DFT results

compound; space group; method; result
triclinic Ag₅AuTe₆; P1̄; r2SCAN+rVV10; "number of electrons in occupied 5p states per Te atom 4.5; centre of gravity of the occupied Te 5p states with respect to the Fermi energy -2.95 eV"
LaCu6In6; Immm; r2SCAN; "number of electrons in occupied 5s states per In atom 1.2; centre of gravity of the occupied In 5s states with respect to the Fermi energy -5.80 eV; number of electrons in occupied 5p states per In atom 2.3; centre of gravity of the occupied In 5p states with respect to the Fermi energy -3.43 eV"
monoclinic La₂Ru₂Ga₂B; C2/m; r2SCAN; "number of electrons in occupied 5d states per La atom 2.0; centre of gravity of the occupied La 5d states with respect to the Fermi energy -2.34 eV; number of electrons in occupied 4f states per La atom 0.2; centre of gravity of the occupied La 4f states with respect to the Fermi energy -1.61 eV; number of electrons in occupied 4d states per Ru atom 7.3; centre of gravity of the occupied Ru 4d states with respect to the Fermi energy -2.25 eV"
Ti4In3Ga; P4/mmm; r2SCAN; "number of electrons in occupied 4s states per Ga atom 1.1; centre of gravity of the occupied Ga 4s states with respect to the Fermi energy -6.87 eV; number of electrons in occupied 4p states per Ga atom 2.4; centre of gravity of the occupied Ga 4p states with respect to the Fermi energy -3.06 eV"
trigonal KTlCr₂O₈; P3̄; r2SCAN; "number of electrons in occupied 3d states per Cr atom 3.9; normalized first moment of the occupied Cr 3d projected density of states about the VBM -3.36 eV; number of electrons in occupied 2p states per O atom 4.7; normalized first moment of the occupied O 2p projected density of states about the VBM -1.84 eV"
cubic Y₂Ir₆B; Fm3̄m; r2SCAN; "number of electrons in occupied 4d states per Y atom 2.3; centre of gravity of the occupied Y 4d states with respect to the Fermi energy -2.98 eV; number of electrons in occupied 5d states per Ir atom 7.9; centre of gravity of the occupied Ir 5d states with respect to the Fermi energy -2.82 eV; number of electrons in occupied 2p states per B atom 2.6; centre of gravity of the occupied B 2p states with respect to the Fermi energy -5.16 eV"
tetragonal UCuPO; P4/nmm; r2SCAN; "number of electrons in occupied 6d states per U atom 1.9; normalized first moment of the occupied U 6d projected density of states about the VBM -5.03 eV; number of electrons in occupied 5f states per U atom 2.9; normalized first moment of the occupied U 5f projected density of states about the VBM -1.13 eV; number of electrons in occupied 3d states per Cu atom 9.7; normalized first moment of the occupied Cu 3d projected density of states about the VBM -3.67 eV"
C6H7N5O4S; P-1; r2SCAN+rVV10; "number of electrons in occupied 2p states per N atom 3.3; normalized first moment of the occupied N 2p projected density of states about the VBM -4.59 eV; number of electrons in occupied 3p states per S atom 1.3; normalized first moment of the occupied S 3p projected density of states about the VBM -5.92 eV"
MgNiRhSb; F-43m; r2SCAN; "number of electrons in occupied 5p states per Sb atom 3.8; centre of gravity of the occupied Sb 5p states with respect to the Fermi energy -4.93 eV"
tetragonal SrCeTi₂O₆; I4̄2m; r2SCAN+U; "number of electrons in occupied 5d states per Ce atom 1.1; centre of gravity of the occupied Ce 5d states with respect to the Fermi energy -6.18 eV; number of electrons in occupied 4f states per Ce atom 1.2; centre of gravity of the occupied Ce 4f states with respect to the Fermi energy -1.99 eV; number of electrons in occupied 3d states per Ti atom 2.1; centre of gravity of the occupied Ti 3d states with respect to the Fermi energy -5.44 eV"
rhombohedral NiTi₃Sb₂(PO₄)₆; R3; r2SCAN+U; "number of electrons in occupied 5p states per Sb atom 1.3; normalized first moment of the occupied Sb 5p projected density of states about the VBM -6.37 eV; number of electrons in occupied 3p states per P atom 1.0; normalized first moment of the occupied P 3p projected density of states about the VBM -7.54 eV; number of electrons in occupied 2p states per O atom 4.9; normalized first moment of the occupied O 2p projected density of states about the VBM -5.40 eV"
CsPtWO6; Imma; r2SCAN; "number of electrons in occupied 5p states per Cs atom 6.0; centre of gravity of the occupied Cs 5p states with respect to the Fermi energy -6.53 eV; number of electrons in occupied 5d states per Pt atom 7.3; centre of gravity of the occupied Pt 5d states with respect to the Fermi energy -4.44 eV; number of electrons in occupied 5d states per W atom 3.1; centre of gravity of the occupied W 5d states with respect to the Fermi energy -4.78 eV"
monoclinic Fr₃BAs₂; C2/c; r2SCAN+rVV10; "number of electrons in occupied 2p states per B atom 2.5; number of electrons in occupied 4s states per As atom 1.6; normalized first moment of the occupied As 4s projected density of states about the VBM -9.48 eV; number of electrons in occupied 4p states per As atom 4.1; normalized first moment of the occupied As 4p projected density of states about the VBM -1.37 eV"
monoclinic Pd₇InBi₂Sb₂; C2/m; r2SCAN; "number of electrons in occupied 6s states per Bi atom 1.8; centre of gravity of the occupied Bi 6s states with respect to the Fermi energy -10.88 eV; number of electrons in occupied 6p states per Bi atom 3.0; centre of gravity of the occupied Bi 6p states with respect to the Fermi energy -3.02 eV; number of electrons in occupied 5s states per Sb atom 1.7; centre of gravity of the occupied Sb 5s states with respect to the Fermi energy -9.62 eV"
triclinic HgAtF; P1̄; r2SCAN+rVV10; "number of electrons in occupied 5d states per Hg atom 9.9; normalized first moment of the occupied Hg 5d projected density of states about the VBM -6.06 eV; number of electrons in occupied 6p states per At atom 5.3; normalized first moment of the occupied At 6p projected density of states about the VBM -1.72 eV; number of electrons in occupied 2p states per F atom 5.7; normalized first moment of the occupied F 2p projected density of states about the VBM -4.00 eV"
rhombohedral Ti₅N₃H₂; R3̄m; r2SCAN; "number of electrons in occupied 3d states per Ti atom 2.7; centre of gravity of the occupied Ti 3d states with respect to the Fermi energy -2.77 eV; number of electrons in occupied 2p states per N atom 4.2; centre of gravity of the occupied N 2p states with respect to the Fermi energy -5.50 eV; number of electrons in occupied 1s states per H atom 1.2; centre of gravity of the occupied H 1s states with respect to the Fermi energy -6.58 eV"
tetragonal monopotassium arsenate; I4̄2d; r2SCAN; "number of electrons in occupied 3p states per K atom 6.0; normalized first moment of the occupied K 3p projected density of states about the VBM -10.26 eV; number of electrons in occupied 1s states per H atom 0.4; normalized first moment of the occupied H 1s projected density of states about the VBM -6.06 eV; number of electrons in occupied 4s states per As atom 0.6; normalized first moment of the occupied As 4s projected density of states about the VBM -8.13 eV"
orthorhombic KHgP₃O₉; P2₁2₁2₁; r2SCAN; "number of electrons in occupied 2p states per O atom 5.0; normalized first moment of the occupied O 2p projected density of states about the VBM -2.89 eV"
trigonal antimony tritelluride; P3̄m1; r2SCAN+rVV10; "number of electrons in occupied 5s states per Sb atom 1.9; normalized first moment of the occupied Sb 5s projected density of states about the VBM -9.17 eV; number of electrons in occupied 5p states per Sb atom 2.7; number of electrons in occupied 5s states per Te atom 1.9; normalized first moment of the occupied Te 5s projected density of states about the VBM -11.37 eV; number of electrons in occupied 5p states per Te atom 4.3"
triclinic CaSc₂MoO₆; P1; r2SCAN+U; "number of electrons in occupied 3d states per Sc atom 1.2; normalized first moment of the occupied Sc 3d projected density of states about the VBM -3.73 eV; number of electrons in occupied 4d states per Mo atom 3.7; normalized first moment of the occupied Mo 4d projected density of states about the VBM -3.55 eV; number of electrons in occupied 2p states per O atom 5.0; normalized first moment of the occupied O 2p projected density of states about the VBM -3.27 eV"
tetragonal Sc₂MoIr₅B₂; P4/mbm; r2SCAN; "number of electrons in occupied 2p states per B atom 2.6; centre of gravity of the occupied B 2p states with respect to the Fermi energy -5.59 eV"
monoclinic Hf₂PdSb; P2₁/m; r2SCAN; "number of electrons in occupied 5d states per Hf atom 3.0; centre of gravity of the occupied Hf 5d states with respect to the Fermi energy -2.37 eV; number of electrons in occupied 4d states per Pd atom 9.1; centre of gravity of the occupied Pd 4d states with respect to the Fermi energy -4.23 eV; number of electrons in occupied 5s states per Sb atom 1.5; centre of gravity of the occupied Sb 5s states with respect to the Fermi energy -10.64 eV"
tetragonal CH₃CeO₇S; P4₃; r2SCAN+U; "number of electrons in occupied 5d states per Ce atom 1.0; normalized first moment of the occupied Ce 5d projected density of states about the VBM -5.96 eV; number of electrons in occupied 4f states per Ce atom 1.1; normalized first moment of the occupied Ce 4f projected density of states about the VBM -0.18 eV; number of electrons in occupied 1s states per H atom 0.5; normalized first moment of the occupied H 1s projected density of states about the VBM -8.20 eV"
tetragonal Ba₂RhPt₃In₄; P4̄m2; r2SCAN; "number of electrons in occupied 5s states per In atom 1.3; centre of gravity of the occupied In 5s states with respect to the Fermi energy -5.69 eV; number of electrons in occupied 5p states per In atom 2.1; centre of gravity of the occupied In 5p states with respect to the Fermi energy -2.94 eV"
orthorhombic Fe₁₀OF₁₉; Amm2; r2SCAN+U; "number of electrons in occupied 3d states per Fe atom 6.1; normalized first moment of the occupied Fe 3d projected density of states about the VBM -3.81 eV; number of electrons in occupied 2p states per O atom 5.2; normalized first moment of the occupied O 2p projected density of states about the VBM -3.58 eV; number of electrons in occupied 2p states per F atom 5.7; normalized first moment of the occupied F 2p projected density of states about the VBM -5.75 eV"
cubic LiPt₇; Fm3̄m; r2SCAN; "number of electrons in occupied 5d states per Pt atom 8.9; centre of gravity of the occupied Pt 5d states with respect to the Fermi energy -3.47 eV"
orthorhombic Rh₂Cd₅; Pbam; r2SCAN; "number of electrons in occupied 4d states per Rh atom 8.9; centre of gravity of the occupied Rh 4d states with respect to the Fermi energy -1.98 eV; number of electrons in occupied 4d states per Cd atom 10; centre of gravity of the occupied Cd 4d states with respect to the Fermi energy -9.15 eV"
rhombohedral CsBiMn₂I₈; R3̄; r2SCAN+U+rVV10; "number of electrons in occupied 5p states per Cs atom 6.0; normalized first moment of the occupied Cs 5p projected density of states about the VBM -7.67 eV; number of electrons in occupied 6s states per Bi atom 2.0; normalized first moment of the occupied Bi 6s projected density of states about the VBM -10.70 eV; number of electrons in occupied 6p states per Bi atom 2.3; number of electrons in occupied 3d states per Mn atom 5.3"
tetragonal HfVAl₂; P4/mmm; r2SCAN; "number of electrons in occupied 5d states per Hf atom 3.4; centre of gravity of the occupied Hf 5d states with respect to the Fermi energy -2.21 eV; number of electrons in occupied 3d states per V atom 3.9; centre of gravity of the occupied V 3d states with respect to the Fermi energy -1.56 eV; number of electrons in occupied 3p states per Al atom 2.3; centre of gravity of the occupied Al 3p states with respect to the Fermi energy -3.28 eV"
orthorhombic AgZnF₃; Cmcm; r2SCAN; "number of electrons in occupied 4d states per Ag atom 10; normalized first moment of the occupied Ag 4d projected density of states about the VBM -0.64 eV; number of electrons in occupied 3d states per Zn atom 10; normalized first moment of the occupied Zn 3d projected density of states about the VBM -3.95 eV; number of electrons in occupied 2p states per F atom 5.8; normalized first moment of the occupied F 2p projected density of states about the VBM -3.63 eV"
orthorhombic Nd₂Ni₇P₄; Pmn2₁; r2SCAN; "number of electrons in occupied 5d states per Nd atom 2.5; centre of gravity of the occupied Nd 5d states with respect to the Fermi energy -3.24 eV; number of electrons in occupied 3d states per Ni atom 8.9; centre of gravity of the occupied Ni 3d states with respect to the Fermi energy -2.26 eV; number of electrons in occupied 3p states per P atom 3.8; centre of gravity of the occupied P 3p states with respect to the Fermi energy -4.93 eV"
monoclinic Ba₈Ag₂As; Cm; r2SCAN; "number of electrons in occupied 5p states per Ba atom 6.0; centre of gravity of the occupied Ba 5p states with respect to the Fermi energy -14.68 eV; number of electrons in occupied 4d states per Ag atom 9.9; centre of gravity of the occupied Ag 4d states with respect to the Fermi energy -4.89 eV; number of electrons in occupied 4s states per As atom 1.9; centre of gravity of the occupied As 4s states with respect to the Fermi energy -10.09 eV"